CaBi2O4 (space group R-3m) by HSE06 → calculated smallest direct gap 3.482 eV